Calculated properties

formula & symmetry & theory & G-modulus [GPa] & Young's modulus [GPa] \\
\hline
Ba12Ir2Au5 & #12 & r2SCAN & 9 & 23 \\